First-principles data

- LuInW2O8 in #164: MGGAC (remark: doubtful) conduction-band effective mass 1.29 mₑ
- CdGaAsS in R3m: PBEsol conduction-band effective mass 0.04 mₑ
- Li2RbPSe4 in #121: TASK conduction-band effective mass 0.68 mₑ
- MgCdB4C4 in #10: HSE06 conduction-band effective mass 0.52 mₑ
- Na2CdSnTe4 in I-4: AM05+U conduction-band effective mass 0.23 mₑ
- NaIrSe2 in #166: LDA conduction-band effective mass 0.26 mₑ
- Ba2Mg2SiGe in #26: r2SCAN (remark: doubtful: the gap is so narrow that the bands may be inverted) conduction-band effective mass 1.17 mₑ
- YTlTeS in #12: PBEsol (remark: doubtful) conduction-band effective mass 0.65 mₑ
- Bi2InTe2Se2Cl in #8: r2SCAN (remark: doubtful: it relaxed to a cell whose proportions differ from the given one's by over 8%) conduction-band effective mass 0.26 mₑ
- KLi6PO6 in #166: r2SCAN conduction-band effective mass 0.52 mₑ
- Pb2CaMoO6 in #12: PBEsol conduction-band effective mass 0.78 mₑ
- Ca4PSbBr2 in #10: PBEsol (remark: doubtful) conduction-band effective mass 0.39 mₑ
- Ca2V2O7 in #12: PBEsol (remark: doubtful) conduction-band effective mass 1.93 mₑ
- CsSrInCl6 in #149: r2SCAN conduction-band effective mass 0.87 mₑ
- AgZn2AlSO3 in #8: r²SCAN+D4 conduction-band effective mass 0.24 mₑ
- SrCaS2 in #166: GLLB-SC conduction-band effective mass 0.45 mₑ
- CsCuCdSe2 in #67: PBEsol conduction-band effective mass 0.25 mₑ
- Ga2Al2AsSb3 in Cm: PBEsol conduction-band effective mass 0.06 mₑ
- SrLaF5 in C2/c: HISS+SOC conduction-band effective mass 0.76 mₑ
- Zn2Sn2AsSb3 in #5: HISS conduction-band effective mass 0.05 mₑ
- Rb3AlGa2Bi3H3 in #146: r²SCAN+D3(BJ) conduction-band effective mass 0.03 mₑ
- CaPb2TeO6 in #12: r2SCAN conduction-band effective mass 0.41 mₑ
- Cs2InGaH4 in #38: r2SCAN conduction-band effective mass 0.14 mₑ
- Sr4SeTeS2 in #65: TASK conduction-band effective mass 0.39 mₑ
- Sr2LaNbO6 in #87: r²SCAN+D3(BJ) conduction-band effective mass 0.90 mₑ
- Mg3Mn2HgTe6 in #156: PBEsol (remark: not the ground state; doubtful: the gap is so narrow that the bands may be inverted) conduction-band effective mass 0.13 mₑ
- CsBrCl2 in #166: LDA (VWN) conduction-band effective mass 0.84 mₑ
- CaPbSn2Te4 in #10: PBEsol (remark: doubtful) conduction-band effective mass 0.11 mₑ
- Ba2Ag5SbSe5S in Cm: r²SCAN+rVV10 conduction-band effective mass 0.51 mₑ
- SnPbCdO2Cl2 in Cm: rVV10 conduction-band effective mass 0.49 mₑ
- K2CaCl4 in #12: HSE06 conduction-band effective mass 0.45 mₑ
- Ba2CaSe3 in #164: LMBJ conduction-band effective mass 0.49 mₑ